With transition-state theory on HSE06-D3(BJ)//r2SCAN+rVV10, we obtain for MoCl5 adsorbed on a full inhibitor layer of bis(dimethylamino)dimethylsilane (bound by SiMe2(NMe2)2 + H* → SiC4H12N* + C2H7N; 2.1 per nm²), less one molecule per cell, on amorphous SiO₂ with 4.1 OH/nm² (1.45 nm² of surface per supercell) (remark: not checked against measurements; a better pose may have been missed; one patch of a glass that a learned potential made; the reference layer relaxed to a lower form; the slab has a lower form; with estimated vibrations) an Arrhenius activation energy of molecular desorption at 400 °C of 0.79 eV, a log10 of the molecular desorption rate constant in s⁻¹ at 250 °C of 9.9, a log10 of the molecular desorption rate constant in s⁻¹ at 400 °C of 11.7 and a log10 of the molecular desorption rate constant in s⁻¹ at 550 °C of 12.7.